Computed values

LAK on r2SCAN geometries predicts that an O atom (bonded to 2 Ga and 1 Zn at 1.83 to 1.96 Å) in underdense amorphous InGaZnO4 of density 5.24 g/cm³ (defect-free, melt-quenched sample 7) (remark: such values missed their lab check; a learned potential made the glass) has a C_Q (e²qQ/h) of ¹⁷O of 4.59 MHz.